Simulation summary

We ran GFN1-xTB (tight binding) on BGa3P4 (R3m) and found that its shear modulus (Hill average) is 40.06 GPa, its Young's modulus (Hill average) is 103.5 GPa, its elastic constant C11 is 131.9 GPa, its elastic constant C12 is 62.57 GPa, its elastic constant C13 is 46.23 GPa and its elastic constant C33 is 174.1 GPa.

We ran MACE-MPA-0 (machine-learned potential) on Ge4Ni2PdPt (Pm) and found that its shear modulus (Hill average) is 45.56 GPa, its Young's modulus (Hill average) is 121.8 GPa, its Poisson's ratio (Hill average) is 0.336, its longitudinal speed of sound in a polycrystal is 4.381 km/s, its transverse speed of sound in a polycrystal is 2.175 km/s and its elastic Debye temperature is 292.8 K.

We ran PBE on Ga2InP3 (P3m1) and found that its shear modulus (Hill average) is 42.05 GPa, its Young's modulus (Hill average) is 104.8 GPa, its elastic constant C11 is 129.7 GPa, its elastic constant C12 is 39.73 GPa and its elastic constant C13 is 33.85 GPa.

When IrNi3Si4 (Pm) is calculated with MACE-MPA-0 (machine-learned potential), the shear modulus (Hill average) is 74.24 GPa, the Young's modulus (Hill average) is 194.3 GPa, the Poisson's ratio (Hill average) is 0.308, the longitudinal speed of sound in a polycrystal is 5.857 km/s, the transverse speed of sound in a polycrystal is 3.083 km/s and the elastic Debye temperature is 439.1 K.

We ran MACE-MPA-0 (machine-learned potential) on Al3Co3Nb2 (P-4m2) and found that its shear modulus (Hill average) is 44.64 GPa, its Young's modulus (Hill average) is 121.8 GPa, its elastic constant C11 is 172.8 GPa, its elastic constant C12 is 153.1 GPa, its elastic constant C13 is 125.7 GPa and its elastic constant C33 is 193.7 GPa.

We ran MACE-MPA-0 (machine-learned potential) on Co2FeNi4Pt (P-4m2) and found that its shear modulus (Hill average) is 102.8 GPa, its Young's modulus (Hill average) is 265.2 GPa, its elastic constant C11 is 301.6 GPa, its elastic constant C12 is 162.4 GPa, its elastic constant C13 is 168.8 GPa and its elastic constant C33 is 296.6 GPa.

When Al2GaSb3 (P3m1) is calculated with LDA, the shear modulus (Hill average) is 33.00 GPa, the Young's modulus (Hill average) is 82.85 GPa, the elastic constant C11 is 106.0 GPa, the elastic constant C12 is 34.73 GPa and the elastic constant C13 is 28.58 GPa.

When ordered Mg0.5Cd0.5Al2O4 (F-43m) is calculated with MACE-MPA-0 (machine-learned potential), the shear modulus (Hill average) is 74.37 GPa, the Young's modulus (Hill average) is 195.4 GPa, the elastic constant C11 is 228.7 GPa, the elastic constant C12 is 148.4 GPa and the elastic constant C44 is 112.2 GPa.